We ran r2SCAN+D3(BJ)+SOC on a free-standing 2D crystal of NbPtS₂Se₂ (Pm) (5-layer) (remark: doubtful) and found that its work function Φ is 5.15 eV.